Simulation summary

- orthorhombic ordered Ta0.5Nb0.5P [Imm2, #44], -0.8% biaxial strain in the (001) plane: DFT-PBE volume 15.8 A^3/atom
- HfCoNiSi2 [I-4m2], -2.4% biaxial strain in the (001) plane: PET-OMat-S (machine-learned potential) volume 13.1 A^3/atom